compound	space group	case	functional	vacuum work function [eV]
MgLa3Al2	P-3m1	(10-10) surface, 9.3 Å film	HSE06	3.22